{"compound": "amorphous ternary oxide containing indium and zinc in a mole ratio of 1 to 2", "system": "O atom (neighbours Zn at 1.89 Å (which has 3 O), Zn at 1.99 Å (3 O), Zn at 2.03 Å (4 O), Zn at 2.31 Å (5 O), In at 2.64 Å (6 O); 2.53 Å from the defect) at an O vacancy (charge +1; the missing O was bonded to 3 Zn; nearest metals Zn at 1.7 Å, Zn at 1.8 Å, Zn at 2.1 Å, Zn at 2.9 Å and Zn at 3.2 Å)", "method": "DFT-r2SCAN", "remark": "not checked against measurements; a learned potential made the glass; it may ionize in a larger cell; this form is never the stable one in HSE06", "isotropic ¹⁷O hyperfine coupling [MHz]": -39.2, "principal ¹⁷O hyperfine value (smallest in size) [MHz]": -27.9, "principal ¹⁷O hyperfine value (middle in size) [MHz]": -28.1, "principal ¹⁷O hyperfine value (largest in size) [MHz]": -61.7}